Simulation summary

r2SCAN+rVV10+SOC gives Bi substituting for Sb in Ag3SbSe3 (R-3) (1 in 4) (remark: doubtful: it includes the strain energy of another functional's geometry) a substitutional energy of -0.24 eV.
r2SCAN predicts that Hg substituting for Zn in ZnMoO4 (P2/c) (1 in 4) has a substitutional energy of 3.14 eV.
PBEsol gives In substituting for Zn (site 2 of 2) in CdHgZnS3 (Pmm2) (1 in 4) a substitutional energy of 0.99 eV.
r2SCAN predicts that the H_O defect (site 4 of 4) in BaPbZr2O6 (Cm) (1 in 18) has a substitutional energy of 5.53 eV.
PBEsol predicts that the Zn_In defect in InSnSb (P3m1) (1 in 9) (remark: doubtful) has a substitutional energy of 0.36 eV.
r2SCAN predicts that the Co_Rh defect (10-fold site) in YRh4Ga6 (P-6m2) (1 in 12) has a substitutional energy of 1.32 eV.
r2SCAN+rVV10 predicts that the Zr_Bi defect in tetradymite-type Bi2Te2Se (1 in 14) (remark: doubtful: it includes the strain energy of another functional's geometry) has a substitutional energy of -1.89 eV.
PET-OMat-S (machine-learned potential) predicts that Pd substituting for Si in MnFe2Si (Fm-3m) (1 in 8) has a substitutional energy of 3.20 eV.
r2SCAN+rVV10 gives the Sb_Co defect in hcp cobalt metal (P6_3/mmc) (1 in 36) (remark: doubtful: it includes the strain energy of another functional's geometry) a substitutional energy of 0.94 eV.
HSE06 predicts that Sn substituting for Si in YSi2 (P6/mmm) (1 in 16) (remark: doubtful: it includes the strain energy of another functional's geometry) has a substitutional energy of 1.06 eV.
r2SCAN predicts that the Au_Ag defect (11-fold site) in YAg6Al4 (P-6m2) (1 in 18) has a substitutional energy of -0.76 eV.
HSE06 predicts that the Cr_Nb defect in HfNb2Mo (P4/mmm) (1 in 16) has a substitutional energy of 1.89 eV.
vdW-DF-C09 gives the Hg_Li defect in LiLuC2O6 (R-3) (1 in 4) (remark: doubtful: it includes the strain energy of another functional's geometry) a substitutional energy of 5.99 eV.
HSE06 gives the W_Nb defect (3-fold site) in LiBa5Nb4O15 (R-3m) (1 in 4) (remark: doubtful: it includes the strain energy of another functional's geometry) a substitutional energy of 2.77 eV.
LDA gives O substituting for F (site 2 of 4) in BaBr2F8 (I-4) (1 in 32) (remark: doubtful: it includes the strain energy of another functional's geometry) a substitutional energy of 2.31 eV.
PET-MAD-S 1.6 (machine-learned potential) gives the Pb_Pt defect in L12 PtCu3 (1 in 8) a substitutional energy of 1.84 eV.